{"formula": "Zn2Hg2STe3", "sg": "R3m", "xc": "SevenNet-l3i5 (machine-learned potential)", "remark": "without LO-TO splitting", "top optical phonon [cm-1]": 281}
{"formula": "cubic trimanganese silicide (Mn3Si)", "sg": "#223", "xc": "HISS", "remark": "doubtful; without LO-TO splitting", "top optical phonon [cm-1]": 367}